First-principles data

DFT (r2SCAN) run on Si3C (P-3m1, no. 164), +2% uniaxial strain along [11-20] finished: mean transverse strain = -0.385 %